Crystal  Symmetry  System  Method  Remark  Surface energy [J/m2]  expt.
cesium indium oxide (CsInO2)  P63/mmc, No. 194  (11-20) surface, d_slab = 5.1 Å  LAK  doubtful: it includes the strain energy of another functional's geometry  0.54  -
PdSn4  Ccce  (001) surface, 6.5 Å film  PET-OMat-S (machine-learned potential)  -  0.54  -
scandium copper sulfide (ScCuS2)  P3m1, No. 156  (11-20) surface, d_slab = 3.7 Å  DFT (PBEsol)  -  0.58  -
TiWMoNi  F-43m  (110) surface, 4.4 Å film  EAM (force field)  -  1.91  -
niobium molybdenum nitride (NbMoN2)  P-6m2, No. 187  (11-20) surface, d_slab = 5.9 Å  DFT (PBEsol)  -  2.03  -
niobium tungsten oxide (NbWO4)  Cmmm, No. 65  (010) surface, d_slab = 3.5 Å  DFT-LDA  doubtful: it includes the strain energy of another functional's geometry  1.67  -
ceria (CeO2)  Fm-3m  (111) surface, 9.3 Å film  PW91  doubtful: it includes the strain energy of another functional's geometry  0.61  CeO2 (Fm-3m): mean surface energy = 0.86 J/m² (surface enthalpy, hydrated surface, averaged over facets, calorimetry on nanoparticles)
platinum palladium silicide (PtPdSi2)  P21/m, No. 11  (010) surface, d_slab = 3.6 Å  PET-OMat-S (machine-learned potential)  -  1.10  -
hcp elemental magnesium(10-10)  -  d_slab = 11.0 Å  LDA (VWN)  doubtful: it includes the strain energy of another functional's geometry  0.68  Mg (P63/mmc): mean surface energy = 0.79 J/m²
In2AuSb3  Imm2  (010) surface, 14.0 Å film  r²SCAN+rVV10  -  0.54  -
Pd3Zn intermetallic  P63/mmc, No. 194  (0001) surface, d_slab = 6.8 Å  DFT (PBE)  -  1.25  -
hcp copper(0001)  P63/mmc, No. 194  d_slab = 10.6 Å  rSCAN  doubtful: it includes the strain energy of another functional's geometry  1.47  Cu (Fm-3m): mean surface energy = 1.73 J/m²
beryllium cadmium mercury selenide (BeCdHgSe3)  P3m1, No. 156  (11-20) surface, d_slab = 8.1 Å  DFT (PBEsol)  -  0.17  -
FeMnSSe(11-20)  R3m, No. 160  d_slab = 7.0 Å  SevenNet-l3i5 (machine-learned potential)  -  0.28  -
hafnium titanium silicide (HfTiSi4)  Amm2, No. 38  (010) surface, d_slab = 5.4 Å  DFT (PBE)  -  2.01  -
sodium tantalum niobium oxide (Na2TaNbO6)  R-3, No. 148  (11-20) surface, d_slab = 8.2 Å  PET-OMat-S (machine-learned potential)  -  0.98  -